Calculated properties

ωB97M-V//ωB97X-D3(BJ) predicts that the dissociative attachment process e + AuCl(C2H4) → Cl⁻ + Au(C2H4) in the gas phase (remark: not checked against measurements) has a thermochemical threshold at 0 K of 0.93 eV.
ωB97M-V//ωB97X-D3(BJ) predicts that the electron-induced dipolar dissociation of gaseous CoCl2(NH2) into Cl⁻ and CoCl(NH2)⁺ (remark: not checked against measurements; a ground state's spin is unsure) has a thermochemical threshold at 0 K of 7.81 eV.
ωB97M-V//ωB97X-D3(BJ) gives the gas-phase dissociative ionization e⁻ + HfCl3(OiPr) → HfCl3 + OiPr⁺ (rearranged) + 2 e⁻ (remark: not checked against measurements) a thermochemical threshold at 0 K of 11.02 eV.
CCSD(T)//ωB97X-D3(BJ) gives the gas-phase dissociative ionization e⁻ + CH2=CF → CF⁺ + CH2 + 2 e⁻ (parent molecule: 1-fluorovinyl radical) (remark: not checked against measurements) a thermochemical threshold at 0 K of 14.36 eV.
r²SCAN-D4//ωB97X-D3(BJ) gives the gas-phase dissociative ionization e⁻ + Pd(allyl)H → Pd(allyl)⁺ + H + 2 e⁻ (remark: not checked against measurements) a thermochemical threshold at 0 K of 9.22 eV.
r²SCAN-D4//ωB97X-D3(BJ) gives the gas-phase dissociative electron attachment e⁻ + HfCpCl → HfCl + Cp⁻ (remark: not checked against measurements; a ground state's spin is unsure) a thermochemical threshold at 0 K of 3.03 eV.
CCSD(T)//ωB97X-D3(BJ) gives the gas-phase dissociative ionization e⁻ + GeMe2(OH)2 → GeMe(OH)2⁺ + CH3 + 2 e⁻ (remark: not checked against measurements) a thermochemical threshold at 0 K of 10.40 eV.
B2GP-PLYP-D3(BJ)//ωB97X-D3(BJ) predicts that the gas-phase ion-pair formation e⁻ + Ru(iPrCp) → Ru⁺ + iPrCp⁻ + e⁻ (remark: not checked against measurements; an atom's spin-orbit lowering may be too small) has a thermochemical threshold at 0 K of 8.85 eV.
PBE0-D3(BJ)//ωB97X-D3(BJ) gives the electron-induced dipolar dissociation of gaseous SiHClBrI into I⁻ and SiHClBr⁺ (remark: not checked against measurements) a thermochemical threshold at 0 K of 7.90 eV.
B2GP-PLYP-D3(BJ)//ωB97X-D3(BJ) gives the gas-phase dissociative ionization e⁻ + AlMe2(NH2) → AlMe(NH2)⁺ + CH3 + 2 e⁻ (remark: not checked against measurements) a thermochemical threshold at 0 K of 9.86 eV.
PBE0-D3(BJ)//ωB97X-D3(BJ) gives the dissociative attachment process e + C2H2 → H⁻ + C2H in the gas phase (parent molecule: acetylene) (remark: not checked against measurements) a thermochemical threshold at 0 K of 5.05 eV.
B2GP-PLYP-D3(BJ)//ωB97X-D3(BJ) gives the gas-phase dissociative electron attachment e⁻ + Ag(dmae) → Ag + dmae⁻ (dmae: 2-dimethylaminoethoxo) (remark: not checked against measurements) a thermochemical threshold at 0 K of 0.47 eV.
ωB97M-V//ωB97X-D3(BJ) predicts that the gas-phase dissociative ionization e⁻ + Rh(allyl)(CO)2 → Rh(CO)2 + allyl⁺ + 2 e⁻ (remark: not checked against measurements) has a thermochemical threshold at 0 K of 11.26 eV.
ωB97M-V//ωB97X-D3(BJ) gives the gas-phase ion-pair formation e⁻ + TiCp(OMe)3 → TiCp(OMe)2⁺ + OCH3⁻ + e⁻ (remark: not checked against measurements) a thermochemical threshold at 0 K of 8.40 eV.
PBE0-D3(BJ)//ωB97X-D3(BJ) gives the gas-phase dissociative ionization e⁻ + SnCl2(OEt) → SnCl(OEt) + Cl⁺ + 2 e⁻ (remark: not checked against measurements) a thermochemical threshold at 0 K of 14.87 eV.
CCSD(T)//ωB97X-D3(BJ) predicts that the gas-phase dissociative electron attachment e⁻ + CF3CF2CH3 → CH3CF2CF2 + F⁻ (parent molecule: 1,1,1,2,2-pentafluoropropane) (remark: not checked against measurements) has a thermochemical threshold at 0 K of 2.07 eV.
ωB97M-V//ωB97X-D3(BJ) predicts that the Pd⁺ + H + 2e⁻ channel of gas-phase PdH electron ionization (remark: not checked against measurements; includes a large, rough spin-orbit shift) has a thermochemical threshold at 0 K of 10.42 eV.
PBE0-D3(BJ)//ωB97X-D3(BJ) gives the gas-phase dissociative ionization e⁻ + SiMe2(SMe) → SiMe(SMe)⁺ + CH3 + 2 e⁻ (remark: not checked against measurements) a thermochemical threshold at 0 K of 10.06 eV.
r²SCAN-D4//ωB97X-D3(BJ) gives dissociative ionization of gaseous In(SiCl3)Cl2 by electron impact to give InCl2 + SiCl3⁺ + 2 e⁻ (remark: not checked against measurements) a thermochemical threshold at 0 K of 10.26 eV.
CCSD(T)//ωB97X-D3(BJ) predicts that the gas-phase dissociative electron attachment e⁻ + WO2Me → W(O)Me⁻ + O (remark: not checked against measurements; some of this molecule's thresholds have a large triples correction) has a thermochemical threshold at 0 K of 6.03 eV.
CCSD(T)//ωB97X-D3(BJ) predicts that the electron-induced dipolar dissociation of gaseous SnH2Cl2 into H⁻ and SnHCl2⁺ (remark: not checked against measurements) has a thermochemical threshold at 0 K of 10.56 eV.
CCSD(T)//ωB97X-D3(BJ) gives the RuH⁺ + PF3 + 2e⁻ channel in electron ionization of gas-phase RuH(PF3) (remark: not checked against measurements; a ground state's spin is unsure) a thermochemical threshold at 0 K of 10.28 eV.
r²SCAN-D4//ωB97X-D3(BJ) gives the gas-phase dissociative electron attachment e⁻ + MeSH → CH3⁻ + SH (parent molecule: methanethiol) (remark: not checked against measurements) a thermochemical threshold at 0 K of 3.05 eV.
B2GP-PLYP-D3(BJ)//ωB97X-D3(BJ) predicts that the gas-phase dissociative electron attachment e⁻ + HfClBr3 → HfBr3⁻ + Cl (remark: not checked against measurements) has a thermochemical threshold at 0 K of 3.90 eV.
CCSD(T)//ωB97X-D3(BJ) predicts that e + CH2=NH → HCNH + H+ + 2e (dissociative ionization, gas phase) (parent molecule: methanimine) has a thermochemical threshold at 0 K of 17.67 eV.
r²SCAN-D4//ωB97X-D3(BJ) predicts that the gas-phase dissociative ionization e⁻ + AlCl3(SMe2) → AlCl3 + Me2S⁺ + 2 e⁻ (remark: not checked against measurements) has a thermochemical threshold at 0 K of 9.68 eV.
CCSD(T)//ωB97X-D3(BJ) predicts that the gas-phase dissociative electron attachment e⁻ + BH2Et → BHEt⁻ + H (remark: not checked against measurements; a ground state's spin is unsure) has a thermochemical threshold at 0 K of 4.20 eV.
ωB97M-V//ωB97X-D3(BJ) predicts that dissociative ionization of gaseous Mo(CO)2(NH3) by electron impact to give Mo(CO)2 + NH3⁺ + 2 e⁻ (remark: not checked against measurements; a ground state's spin is unsure) has a thermochemical threshold at 0 K of 11.34 eV.
PBE0-D3(BJ)//ωB97X-D3(BJ) gives the gas-phase ion-pair formation e⁻ + SnMe3(tBu) → SnMe2(tBu)⁺ + CH3⁻ + e⁻ (remark: not checked against measurements) a thermochemical threshold at 0 K of 9.08 eV.
ωB97M-V//ωB97X-D3(BJ) gives the gas-phase dissociative ionization e⁻ + GeCl2(thf) → GeCl(thf)⁺ + Cl + 2 e⁻ (thf: tetrahydrofuran) (remark: not checked against measurements) a thermochemical threshold at 0 K of 10.04 eV.
PBE0-D3(BJ)//ωB97X-D3(BJ) gives the electron-induced loss of a singly charged fluorine cation from gas-phase HfF2Cl2 leaving neutral HfFCl2 and 2 free electrons (remark: not checked against measurements) a thermochemical threshold at 0 K of 24.16 eV.
CCSD(T)//ωB97X-D3(BJ) predicts that the gas-phase dissociative ionization e⁻ + SeMe(CF3) → Se(CF3)⁺ + CH3 + 2 e⁻ (remark: not checked against measurements) has a thermochemical threshold at 0 K of 12.76 eV.